Calculated properties

compound & system & theory & remark & ΔE$_{f}$ per adsorbate at 0.9 nm^-2 vs. SiH$_{4}$(g) and H$_{2}$(g), mean [eV] & ΔE$_{f}$ per adsorbate at 2.6 nm^-2 vs. SiH$_{4}$(g) and H$_{2}$(g), mean [eV] & ΔE$_{f}$ per adsorbate at 3.5 nm^-2 vs. SiH$_{4}$(g) and H$_{2}$(g), mean [eV] & ΔE$_{f}$ per adsorbate at 4.3 nm^-2 vs. SiH$_{4}$(g) and H$_{2}$(g), mean [eV] & ΔE$_{f}$ per adsorbate at 5.2 nm^-2 vs. SiH$_{4}$(g) and H$_{2}$(g), mean [eV] & ΔE$_{f}$ per adsorbate at 6.0 nm^-2 vs. SiH$_{4}$(g) and H$_{2}$(g), mean [eV] \\
\hline
SiH$_{3}$ on NiSi(111) with mixed Ni/Si termination & 1.16 nm² cell & rev-vdW-DF2 & not checked against measurements & -0.88 & -0.87 & -0.81 & -0.76 & -0.70 & -0.59 \\